Within GGA-PBEsol, Cu6PdGe (P-6m2) is found to have an elastic stiffness c33 of 266.1 GPa, an elastic stiffness c44 of 44.49 GPa, a Voigt-Reuss-Hill Poisson ratio ν_VRH of 0.360, a longitudinal wave velocity of the polycrystalline aggregate of 4.923 km/s, a polycrystalline transverse sound velocity of 2.303 km/s and a Debye characteristic temperature from elastic data of 335.3 K.
InAuNi2 (P4/mmm) was studied in HSE, where its elastic stiffness c33 equals 197.4 GPa, its elastic stiffness c44 equals 94.22 GPa, its Voigt-Reuss-Hill Poisson ratio ν_VRH equals 0.315, its longitudinal wave velocity of the polycrystalline aggregate equals 4.450 km/s, its polycrystalline transverse sound velocity equals 2.314 km/s and its Debye characteristic temperature from elastic data equals 317.0 K.
Within HSE, ordered Cd0.4Zn0.6S0.8Se0.2 (I-4m2) is found to have an elastic stiffness c33 of 89.64 GPa, an elastic stiffness c44 of 32.18 GPa, a Voigt-Reuss-Hill Poisson ratio ν_VRH of 0.331, a longitudinal wave velocity of the polycrystalline aggregate of 4.641 km/s, a polycrystalline transverse sound velocity of 2.333 km/s and a Debye characteristic temperature from elastic data of 275.4 K.
IrB (P63/mmc) was studied in GGA-PBEsol, where its elastic stiffness c33 equals 375.7 GPa, its elastic stiffness c44 equals 182.9 GPa, its Voigt-Reuss-Hill Poisson ratio ν_VRH equals 0.317, its longitudinal wave velocity of the polycrystalline aggregate equals 5.731 km/s, its polycrystalline transverse sound velocity equals 2.969 km/s and its Debye characteristic temperature from elastic data equals 454.0 K.